Calculated properties

At the r2SCAN meta-GGA level, 2H-ZnS shows a theoretical band gap of 2.78 eV. When it is measured, the band gap is 3.91 eV (2H, 2 K, gap at Gamma).
At the DFT (PBE) level, the (111) gamma′-TaCo3 surface (spin-unpolarized) shows a work function of 4.89 eV.
At the r2SCAN meta-GGA level, La2PdZn (Fm-3m) shows a magnetic moment of 0.00 μB/atom.
At the r2SCAN meta-GGA level, HfO2: monoclinic HfO2 with 1 N and 1 Si added, and 1 O removed, in charge state +2, structure 845205 shows an energy from the start of -1.47 eV.
According to PET-MAD, by classical dynamics, cubic perovskite RbCaH3 (element: H, temperature: 600, vacancies: 2) (remark: an upper limit) has a log10 of H's tracer diffusion coefficient (or its upper limit) at 600 K with 2% of its sites empty, in dynamics under a universal potential of -6.79 cm²/s and a log10 of H's ionic conductivity (or its upper limit) at 600 K with 2% of its sites empty, in dynamics under a universal potential of -1.75 S/cm.
According to PBE-D4, SiGeO4 (ATO framework) with 12 CF2 linkages has a stiffness under even strain of 36.9 GPa, a static permittivity of 4.53 and a density of 2.80 g/cm³.
At the r2SCAN meta-GGA level, LiGaO2 (I41/amd) shows a hole self-trapping energy of 0.51 eV and a depth of the self-trapped hole's level of 1.65 eV.
At the DFT (PBE) level, the (0001) surface of LiOs (P-6m2) shows a surface energy of 1.08 J/m2.
According to r2SCAN meta-GGA, trigonal Zn2SnF6 (P-31m, #162) has a magnetic moment of 0.00 μB/atom.
According to r2SCAN meta-GGA, trigonal Dy8H (P-3m1, #164) (remark: 4f moments left out) has a largest atomic moment of 0.21 μB, a magnetisation of 0.13 T and a size of the spin polarisation at Fermi level of 15 %.
At the r2SCAN meta-GGA level, tetragonal ZrSBr (I-4m2, #119) (spin-unpolarized) shows a density of 4.34 g/cm³, a cohesive energy of 5.00 eV/atom and a states at Fermi level of 0.132 per eV per atom.
According to r2SCAN meta-GGA, TlPbLaF6 (Imm2) has a theoretical least direct gap of 4.82 eV.
At the r2SCAN meta-GGA level, the (310) cubic SrTaO3 surface shows a surface energy of 1.16 J/m2.
At the DD-r2SCANH level, monoclinic CaScO2Cl (C2/m, #12) shows a theoretical band gap of 7.97 eV.
According to DD-r2SCANH with spin-orbit coupling, BaTa2O3(AsO4)2 (R32) has an excess of the least direct gap over the band gap by DD-r2SCANH of 0.00 eV.
At the r2SCAN meta-GGA level, orthorhombic V3AsN (Cmcm, #63) shows a density of 6.62 g/cm³, an energy above competing phases of 61 meV/atom, a cohesive energy of 5.19 eV/atom and a states at Fermi level of 0.60 per eV per atom.